Q: What does DFT-r2SCAN give for ZnIr2Si (Fm-3m)?
A: The reflectance (450 nm) is 43 %, the reflectance (550 nm) is 46 %, the reflectance (633 nm) is 48 % and the reflectance (650 nm) is 48 %.

Task: estimate the r2SCAN+rVV10 result for Sn6As2TeSe3 (C2/m).
Answer: interband ε2 (3 eV) 19 and interband ε2 (5 eV) 3.5

Task: estimate the r2SCAN+rVV10 result for Sn2URb3S6 (C2/m).
Answer: electron mass (along b) 6.1 m_e and electron mass (along a) 14 m_e

Q: What does r2SCAN+rVV10 give for Gd2NBr2 (P-3m1)?
A: The calculated band gap is 0.0 eV.

Task: estimate the DFT-r2SCAN result for Zr2Ni15Zn2 (R-3m).
Answer: nearest neighbours (Ni–Ni) 2.33 Å, nearest neighbours (Zn–Zn) 2.41 Å and nearest neighbours (Zr–Ni) 2.82 Å

Q: What does DFT-r2SCAN give for GeSi2O6 (C2/c)?
A: The electrons per atom (filled shells, Ge 4s) is 0.5, the band centre from the valence band top (filled shells, Ge 4s) is -7.91 eV, the electrons per atom (filled shells, Ge 4p) is 1.0, the band centre from the valence band top (filled shells, Ge 4p) is -4.40 eV, the electrons per atom (filled shells, Si 3p) is 0.9 and the band centre from the valence band top (filled shells, Si 3p) is -4.39 eV.

Task: estimate the DFT-r2SCAN result for GaPd2Sr5 (I4/mcm).
Answer: plasma frequency 1.88 eV, rms Fermi velocity 3.79 ×10⁵ m/s, resistivity times mean free path 55.2 ×10⁻¹⁶ Ω m², lowest plasma frequency 1.87 eV, highest plasma frequency 1.91 eV and resistivity times mean free path along best axis 53.5 ×10⁻¹⁶ Ω m²

Q: What does DFT-r2SCAN give for CaAu2Ga2 (P4/nmm) (remark: metallic, and in good metals electrons carry most of the heat)?
A: The bulk over shear modulus is 3.65, the longitudinal sound speed is 3.52 km/s, the transverse sound speed is 1.57 km/s, the mean sound speed is 1.78 km/s, the Debye temperature is 194 K and the minimum lattice thermal conductivity is 0.50 W/(m K).

Q: What does DFT-r2SCAN give for BaAg2GeS4 (I222)?
A: The shear modulus is 18.1 GPa, the Young's modulus is 47.6 GPa, the Poisson ratio is 0.31, the density is 4.81 g/cm³, the hydrostatic bulk modulus is 38.9 GPa and the universal anisotropy index is 0.64.
Experimentally, BaAg2GeS4 (tetragonal, I-42m) has a density of 4.898 g/cm³ (calculated from X-ray cell).

Task: estimate the r2SCAN shifted to the HSE06 gap result for beta-strontium uranate.
Answer: refractive index at 589 nm (along a) 2.08, refractive index at 589 nm (along b) 2.04 and refractive index at 589 nm (along c) 2.05

Q: What does DFT-r2SCAN give for BiGa4Au3Sr2 (P-4m2)?
A: The states at Fermi level with spin-orbit coupling is 0.34 per eV per atom.

Q: What does DFT-r2SCAN give for Rh4GaLiO8 (F-43m)?
A: The electrons per atom (filled shells, Ga 4s) is 0.6, the band centre from the valence band top (filled shells, Ga 4s) is -7.29 eV, the electrons per atom (filled shells, Ga 4p) is 0.7, the band centre from the valence band top (filled shells, Ga 4p) is -5.80 eV, the electrons per atom (filled shells, Rh 4d) is 7.3 and the band centre from the valence band top (filled shells, Rh 4d) is -2.33 eV.

Q: What does DFT-r2SCAN give for Ga3Ca3Si2 (Cmcm)?
A: The permittivity at 633 nm (ε1) is 7.1 and the permittivity at 633 nm (ε2) is 15.

Task: estimate the DFT-r2SCAN result for Sc3PSe2 (Immm).
Answer: unscreened plasma energy of free electrons 4.38 eV, least unscreened plasma energy over polarisations 2.89 eV, lowest plasmon 1.81 eV, width of clear window above plasmon 0.00 eV, sunlight absorbed by an opaque piece 56 % and daylight through a 10 nm film 68 %

Q: What does r2SCAN with spin–orbit coupling give for C16H20N10O4S2Zn (P-1)?
A: The valence spin splitting is 0.00 meV, the valence spin splitting coefficient α is 0.00 eV Å, the conduction spin splitting is 0.00 meV and the conduction spin splitting coefficient α is 0.00 eV Å.

Task: estimate the DFT-r2SCAN result for PdAuBi (Cmcm).
Answer: electrons per atom (filled shells, Pd 4d) 9.4, band centre from the Fermi level (filled shells, Pd 4d) -2.93 eV, electrons per atom (filled shells, Au 5d) 9.7, band centre from the Fermi level (filled shells, Au 5d) -4.13 eV, electrons per atom (filled shells, Bi 6s) 1.9 and band centre from the Fermi level (filled shells, Bi 6s) -10.83 eV

Task: estimate the DFT-r2SCAN result for RhGaO3 (R-3).
Answer: volume 10 Å³/atom

Task: estimate the r2SCAN+U result for VRb2F4 (I4/mmm).
Answer: electron mass (in the ab plane) 0.52 m_e and electron mass (along c) 0.55 m_e

Q: What does DFT-r2SCAN give for MnZrSi (Pnma)?
A: The states at the Fermi level is 0.24 per eV per atom.

Task: estimate the DFT-r2SCAN result for Sn4Co4CaGe2 (I-42m).
Answer: magnetisation 0.022 T and spin polarisation at Fermi level 23 %

Q: What does DFT-r2SCAN give for Ga3RhTi4 (P4/mmm)?
A: The colour CIELAB (L*) is 79, the colour CIELAB (a*) is 1, the colour CIELAB (b*) is 6 and the colour CIELAB (C*) is 7.

Q: What does DFT-r2SCAN give for NpNaO4 (Cmmm)?
A: The mean Bader basin volume (Na) is 8.1 Å³, the mean Bader basin volume (Np) is 14.1 Å³ and the mean Bader basin volume (O) is 15.8 Å³.

Q: What does r2SCAN+U give for Ca3MnO4 (Pmmm)?
A: The electron density of states mass is 0.90 m_e, the effective density of conduction states at 300 K is 2.1e+19 per cm³, the distance to the next conduction band of its spin is 0.08 eV, the hole mass is 3.6 m_e, the hole density of states mass is 5.7 m_e and the effective density of valence states at 300 K is 3.5e+20 per cm³.

Q: What does DFT-r2SCAN give for Li2CaSn (Fm-3m)?
A: The nearest neighbours (Li–Ca) is 3.00 Å and the nearest neighbours (Li–Sn) is 3.00 Å.

Q: What does DFT-r2SCAN give for NpU2Na3N6 (C2/m)?
A: The states at the Fermi level per eV per atom of its element (U 6d) is 0.009, the states at the Fermi level per eV per atom of its element (U 5f) is 2.02, the states at the Fermi level per eV per atom of its element (Np 6d) is 0.030, the states at the Fermi level per eV per atom of its element (Np 5f) is 0.38 and the states at the Fermi level per eV per atom of its element (N 2p) is 0.028.

Task: estimate the r2SCAN+rVV10 result for C14H15NO5 (P1).
Answer: electron effective mass 5.20 m_e

Q: What does r2SCAN+rVV10 shifted to the HSE06 gap give for NbRb5S4F2 (Amm2)?
A: The onset of direct absorption at 1 per μm is 3.65 eV, the calculated onset above band gap is 0.03 eV, the onset of direct absorption at 10 per μm is 3.84 eV, the direct absorption at 589 nm is 0.00 per μm and the efficiency of an ideal solar cell 0.5 μm thick by direct absorption is 0.7 %.

Q: What does r2SCAN+rVV10 give for Np3ScCs4S8 (R-3m)?
A: The energy above hull is 13 meV/atom, the cohesive energy is 4.85 eV/atom, the density is 5.50 g/cm³ and the formation energy with spin-orbit coupling is -1.897 eV/atom.

Task: estimate the DFT-r2SCAN result for simple cubic arsenic.
Answer: bulk modulus 86 GPa
Experimentally, As (R-3m) has a bulk modulus of 63.1 GPa (298 K).

Task: estimate the r2SCAN+rVV10 result for Rh2La4I (R-3m).
Answer: reflectance (450 nm) 40 %, reflectance (550 nm) 39 %, reflectance (633 nm) 38 % and reflectance (650 nm) 39 %

Q: What does r2SCAN+rVV10 give for Rb2Sc2Sb2S (I4/mmm)?
A: The wavelength (dip in reflectance) is 630 nm and the reflectance (dip in reflectance) is 30 %.

Q: What does DFT-r2SCAN give for NiCoCr2 (Pmmm)?
A: The resistivity times mean free path along worst axis is 11.7 ×10⁻¹⁶ Ω m².